Simulation summary

| formula | symmetry | theory | remark | result | experiment |
|---|---|---|---|---|---|
| GeNBr | No. 5 | r2SCAN+rVV10 | - | density 4.16 g/cm³; cohesive energy 3.83 eV/atom | - |
| Ti5Si3 | P63/mcm | r²SCAN | - | formation energy -0.80 eV per atom | formation enthalpy = -577.8 kJ/mol (hexagonal) |
| Lu2Pt2Pb | No. 127 | r²SCAN | - | volume 21.3 Å³ per atom | - |
| Cs3MnBr5 | No. 140 | r2SCAN+U | the magnetic order is undecided | net magnetic moment 0.56 μB per atom | - |